Computed values

## diamond cubic Si (Fd3̄m, no. 227), C–Bi defect pair (Cᵢ–Bi_Si), q = +1
r2SCAN meta-GGA results
remark: such values missed their lab check; one k-point can split like atoms by about 0.3 eV; the frozen core may make Si's shifts 10 to 20% too large
ΔE_B(Si 2p) w.r.t. perfect bulk (initial-state approx., 1 atom, 1.3 Å from defect center): 0.66 eV
ΔE_B(Si 2p) w.r.t. perfect bulk (initial-state approx., 1 atom, 2.1 Å from defect center): 0.81 eV
ΔE_B(Si 2p) w.r.t. perfect bulk (initial-state approx., 1 atom, 3.0 Å from defect center): 0.14 eV
ΔE_B(Si 2p) w.r.t. perfect bulk (initial-state approx., 1 atom, 3.1 Å from defect center): 0.14 eV
ΔE_B(Si 2p) w.r.t. perfect bulk (initial-state approx., 1 atom, 3.4 Å from defect center): 0.24 eV
ΔE_B(Si 2p) w.r.t. perfect bulk (initial-state approx., 1 atom, 3.5 Å from defect center): 0.23 eV

## gaseous InBr3(NHMe2), name: tribromo(dimethylamine)indium
ωB97X-D3(BJ) results
In(center)–Br(ligand) distance: 2.456 Å
In–N distance: 2.256 Å
bromine–indium–bromine angle: 117 °
smallest Br–In–N valence angle: 99 °
∠(Br–In–N)_max: 100 °

## fourth transition state in the aqueous cleavage of the Si-N bond of Si(NHSiH3)3-NH2 (a cluster model of silicon nitride) by water (helped by H3PO4), 3 further explicit waters, etchant at 1 mol/L, associative path; at this point: 2 H transfers
ωB97M-V/SMD//B3LYP-D4 results
Si-N Wiberg bond order (bond to the leaving group): 0.43
intrinsic atomic orbital (IAO) charge on the Si center: 1.69 e
IAO partial charge of the leaving nitrogen atom: -0.74 e

## gas-phase electron-impact dissociative ionization e + WCl₃(OH) → WCl₂(OH)⁺ + Cl + 2e
B2GP-PLYP-D3(BJ)//ωB97X-D3(BJ) results
remark: not checked against measurements; a ground state's spin is unsure
thermochemical threshold at 0 K: 11.40 eV